Within r2SCAN, the Al vacancy (V_Al) in Hf-Al compound HfAl (Cmcm, no. 63) (remark: not checked against measurements) is found to have a migration volume ΔVm (∥ a) of 3.0 Å3, a ν0 (Vineyard), a-axis hop of 21 THz and a magnitude of the unstable-mode frequency at the saddle point along the a direction of 4.2 THz.
ethylenediamine-promoted aqueous Si-O bond breaking by H2O in the Si(OSiH3)2(CH3)-OSiH3 cluster model of low-k carbon-doped oxide (3 further explicit waters, etchant at 1 mol/L, an alternative to the lowest path found, associative path) was studied in LC-ωPBE-D3(BJ)/SMD//B3LYP-D4 (remark: this method missed its lab check), where its maximum Gibbs energy rise from the reactants or any minimum to a later transition state at 25 °C equals 69.8 kJ/mol.
Within PBEsol + Boltzmann transport with a constant mean free path, K4P3 (Cmcm) (r2SCAN structure, axes a < b < c) (remark: not checked against measurements; without dispersion, so weakly bound layers or chains may lie too far apart) is found to have a transverse ordinary magnetoresistance Δρ/ρ0 (three-axis mean, B × mean free path = 100 T·nm) of 0.40 %, a transverse ordinary magnetoresistance Δρ/ρ0 (three-axis mean, B × mean free path = 1000 T·nm) of 31 %, a longitudinal orbital magnetoresistance Δρ/ρ at Bℓ = 100 T nm, averaged over three axes of 0.16 % and a longitudinal orbital magnetoresistance Δρ/ρ at Bℓ = 1000 T nm, averaged over three axes of 7.7 %.
Within r²SCAN+rVV10, atomic N adsorbate on non-crystalline Al2O3 with 7.2 OH per nm² (coverage 0.90 per nm², reacted: NH (with H from the surface, on O)) (remark: not checked against measurements; one small patch, and a learned potential made the glass; the surface is metastable, as it has a lower form; other products may be lower) is found to have a reactive adsorption energy from the gas (negative if exothermic) of -2.18 eV.
An N atom (in C6H18N3Zr; bonded to 2 C and Zr; one of 3 alike) of the adsorbed product of the step Si-H* + Zr(NMe2)4 → Si-Zr(NMe2)3* + HNMe2 on Si(100)-(2×1):H with H–Si–Si–H dimers (coverage 0.85 per nm²) was studied in PBEsol ΔSCF on r²SCAN+rVV10 geometries (remark: not checked against measurements; the product may have lower forms), where its ΔBE(N 1s) relative to N bound to 2 C and Zr in Zr(NMe2)4(g) equals 0.10 eV.
Within PBEsol, cerium oxide (CeO2) (Fm-3m, no. 225) (fluorite-type structure, in tension along [111], other stresses relaxed) is found to have a true stress at 1% tensile strain of 1.56 GPa, a true stress at 2.5% tensile strain of 3.75 GPa, a true stress at 5% tensile strain of 6.81 GPa, a true stress at 7.5% tensile strain of 9.17 GPa, a true stress at 10% tensile strain of 10.7 GPa and a true stress at 12.5% tensile strain of 11.7 GPa.
The reaction O-H* + Ru(EtCp)2 → O-Ru(EtCp)* + EtCpH (Ru(EtCp)2 = bis(ethylcyclopentadienyl)ruthenium) at a full inhibitor layer of dichlorodimethylsilane (bound by SiMe2Cl2 + H* → SiC2H6Cl* + HCl; 2.8 per nm²) on amorphous SiO2 with 4.1 OH per nm² (1.45 nm² cell, gas at 10 Pa) was studied in transition-state theory on HSE06-D3(BJ)//r²SCAN+rVV10 (remark: not checked against measurements; one patch of a glass that a learned potential made; the slab has a lower form; with estimated vibrations), where its Arrhenius activation energy of the surface reaction starting from the adsorbed state at 250 °C equals 2.59 eV, its log k (base 10, k in s⁻¹) for the surface reaction from the adsorbed state at 250 °C equals -13.9, its lg(k_rev/s⁻¹), T = 250 °C equals 8.7, its −kB d ln k_des/d(1/T) of the gaseous product at 250 °C equals 0.64 eV, its log10 of the first-order rate constant for desorption of the gaseous product in s⁻¹ at 250 °C equals 11.6 and its log10 of the reactive sticking probability at 250 °C equals -26.7.
Within r²SCAN ΔSCF on HSE06 geometries, a Si atom (bonded to 4 C at 1.80 to 1.91 Å; 1.8 Å from the defect's centre; 1.4 Å into the 4H-SiC from the interface at the C face (000-1) of 4H-SiC) at a C dangling bond (backed by three Si) (charge -1; 0.8 Å into the 4H-SiC from the interface at the C face (000-1) of 4H-SiC) in a stack of SiO2 on the {0001} faces of 4H-SiC (structural model 2) (remark: atoms' shifts narrowly missed their lab check; one small model of the interface; the frozen core made Si's shifts 12% too large in test molecules) is found to have a ΔEB(Si 2p) relative to the same atom in the defect-free system of -0.94 eV.
MoOF3* → MoOF2* + F* on Mo(110) was studied in RPBE//rev-vdW-DF2, where its activation energy from the adsorbed reactant equals 0.64 eV.
the gas-phase dissociative electron attachment e⁻ + Ru(Me-amd) → Ru + Me-amd⁻ (Me-amd: N,N'-dimethylacetamidinato) was studied in B2GP-PLYP-D3(BJ)//ωB97X-D3(BJ) (remark: not checked against measurements; a ground state's spin is unsure; an atom's spin-orbit lowering may be too small), where its thermochemical onset at 0 K equals 1.19 eV.
gaseous B(OH)2⁺ (singlet, cation of: dihydroxoboron) was studied in ωB97X-D3(BJ), where its ZPE equals 0.819 eV, its lowest normal-mode frequency (harmonic) equals 312 cm⁻¹ and its largest harmonic wavenumber equals 3811 cm⁻¹.
Within r2SCAN, BAs (F-43m, no. 216) (in shear on (111) along [-1-12], other stresses relaxed) is found to have a stiffness of the softest long-wavelength acoustic mode at a shear strain of 24.5% of 17.7 GPa.
Within LDA on r²SCAN+rVV10 geometries, a free-standing (111) film of 5 cation layers cut from polar orthorhombic (Pca21) HfO2 (polar axis c, with 2 H2O taken up on each face per 45 Å² cell) (remark: the same calculation in r2SCAN+rVV10 missed its lab check; includes the effect of the field from its faces' net charge) is found to have a binding energy per adsorbed H2O relative to the pristine film (negative for favorable binding) of -1.781 eV.
Within r2SCAN, an O atom (neighbours Zn at 1.90 Å (which has 4 O), Zn at 1.98 Å (4 O), Zn at 2.01 Å (4 O), Zn at 2.04 Å (4 O); 2.97 Å from the defect) at an O vacancy holding one H (charge +1; as H on metal; the missing O was bonded to 2 In and 2 Zn; nearest metals In at 1.9 Å, In at 2.4 Å, Zn at 2.8 Å, Zn at 2.8 Å and Zn at 3.0 Å) in a-InGaZnO4 obtained at a quenching rate of 270 K ps⁻¹ (remark: such values missed their lab check; a learned potential made the glass) is found to have a NQCC C_Q for ¹⁷O of 0.87 MHz and an EFG asymmetry parameter η of 0.67.
Within HISS, substitutional Al on an Ga site near the amorphous HfO2/amorphous InGaZnO4 interface (1.0 Å into the amorphous InGaZnO4 from interface 1) (remark: one site in one model; shallow levels aren't counted) is found to have a most stable charge state over the full EF range of the a-InGaZnO4 bandgap of 0.00 e.
Al0.75Sc0.25N (wurtzite), In content 16.7% of cation sites (stress-free, one quasi-random Al28Sc12In8N48 cell, single domain) was studied in LDA (remark: not checked against measurements), where its elastic constant C11 equals 296 GPa, its elastic constant C12 equals 144 GPa, its elastic constant C13 equals 128 GPa, its elastic constant C33 equals 237 GPa and its elastic constant C44 equals 85 GPa.
Hf0.5Zr0.5O2 (polar orthorhombic, No. 29) doped with Gd on 6.25% of cation sites and F on 3.12% of anion sites (stress-free, one quasi-random Hf15Zr15Gd2O62F2 cell, uniform polarization reversal with the polar and spacer layers swapping roles) was studied in r²SCAN+rVV10 (remark: 4f levels left out), where its volume per cation site at the transition state equals 34.13 Å3 and its calculated Eg (at the transition state) equals 4.7 eV.
Within scalar-relativistic r²SCAN, an isolated system of one neutral selenium atom and one neutral rhenium atom (lowest electronic state found, spin-unrestricted) is found to have a Nα − Nβ at R = 1.4 Å of 1, a Nα − Nβ at R = 1.5 Å of 1, a Nα − Nβ at R = 1.6 Å of 1, a Nα − Nβ at R = 1.8 Å of 3, a Nα − Nβ at R = 2 Å of 5 and a Nα − Nβ at R = 2.2 Å of 5.
Within rev-vdW-DF2, AlBr2* → AlBr* + Br* on the Al-terminated Al3Ti(110) surface is found to have a breaking Al-Br bond distance at the TS of 3.17 angstrom, an abs(ν_imag) at the TS, rigid slab of 50 cm⁻¹, a net charge on the adsorbate at the saddle point (Bader partitioning) of -0.92 e and a ZPE correction to the forward barrier of -0.01 eV.
Within CCSD(T)//ωB97X-D3(BJ), the gas-phase ion-pair formation e⁻ + CaMe → Ca⁺ + CH3⁻ + e⁻ (remark: not checked against measurements) is found to have a thermochemical onset at 0 K of 7.46 eV.
A C atom (in C2H4O2; bonded to 3 H and C) of reacted acetic acid (inserted into a surface Ge-Si bond) on Si0.5Ge0.5(100) with Si–OH and Ge–H on every dimer, alternating sides along the dimer row (coverage 0.82 per nm²) was studied in r²SCAN+rVV10 (remark: one random arrangement of the alloy; other products may be lower), where its length of the shortest carbon–hydrogen bond equals 1.09 angstrom, its C-H bond length (max) equals 1.10 angstrom, its r(C-C) equals 1.51 angstrom and its height above the topmost non-hydrogen atom of the adsorbate-free surface equals 1.3 angstrom.
Within B2GP-PLYP-D3(BJ)//ωB97X-D3(BJ), the gas-phase ion-pair formation e⁻ + RuCp(SiH3)(CO) → RuCp(CO)⁺ + SiH3⁻ + e⁻ (remark: not checked against measurements) is found to have a thermochemical onset at 0 K of 8.95 eV.
Within HSE06 ΔSCF on r²SCAN geometries, a random atom in indium gallium oxide (amorphous, 1 In per 1 Ga) (defect-free) (remark: not checked against measurements; a learned potential made the glass) is found to have an O 1s BE shift vs. the defect-free film's O mean (average of the 3 sites with 3 In as bonded neighbors) of -0.60 eV, an O 1s core-level binding energy shift relative to the O average in the defect-free film, averaged over the 5 sites bonded to 3 In and 1 Ga of 0.20 eV and an O 1s core-level binding energy shift relative to the O average in the defect-free film, averaged over the 8 sites bonded to 1 In and 2 Ga of 0.24 eV.
the gas-phase reaction CoCp2 + Si(OH)4 → Co(OSi(OH)3)Cp + CpH (second reactant: a molecular model of a silanol, in a model with no Si-H; surface modeled: silica) was studied in r²SCAN-D4//ωB97X-D3(BJ) (remark: not checked against measurements; the saddle lies below the separated products; part of the path wasn't followed, so the barrier may be higher), where its enthalpy of the doublet transition state relative to the separated reactants at 298 K equals 69.2 kJ/mol.